{"formula": "AlZnAsS", "sg": "R3m, No. 160", "case": "(11-20) surface plane", "xc": "r²SCAN", "specific surface energy [J/m²]": 0.66}